Crystal  Space group  Method  Result
Fe₃Cm(BO₃)₄  R32  r2SCAN+U shifted to the HSE06 gap  n(E ⊥ c) at 589 nm 2.04; refractive index along the c axis at 589 nm 1.96
Sr2Ga2Al3  C2/m  r2SCAN  shortest Al–Al distance 2.57 angstrom; NN Ga–Al separation 2.61 angstrom; NN Sr–Ga separation 3.31 angstrom